First-principles data

Formula; Space group; Theory; Remark; Heat of formation [eV/atom]
Mg₃Pt₂; P6₃/mmc, no. 194; DFT (PBEsol); -; -0.53
FeB-type CuLa; -; PET-OMat-S (machine-learned potential); doubtful: it relaxed to a cell whose proportions differ from the given one's by over 8%; -0.18
CoFe₅Sc₂B₂; P4/mbm, no. 127; DFT (PBE); -; -0.29
Sn₃Ag₁₂Sb; Pmm2, no. 25; DFT-LDA; doubtful: it includes the strain energy of another functional's geometry; -0.02